First-principles data

compound  space group  system  theory  result
magnesium hafnate (MgHfO3)  R3c, #161  -  HSEsol  calculated minimum direct band gap 6.740 eV
lithium zinc phosphate (LiZnPO4)  I-4, #82  uniaxial [001] strain of +2%, laterally clamped  GGA-PBE  directionally averaged hole effective mass (harmonic mean) 2.857 m0